{"formula": "NaLiZn2H6", "sg": "C2/c", "xc": "r²SCAN", "abs(CQ) for Li [MHz]": 0.169, "highest ν_NQR(Li) [MHz]": 0.085, "zinc electric field gradient (Vzz) [×10²¹ V/m²]": -6.81, "asymmetry parameter of the electric field gradient at Zn": 0.43, "abs(CQ) for Zn [MHz]": 20.1, "highest ν_NQR(Zn) [MHz]": 5.83}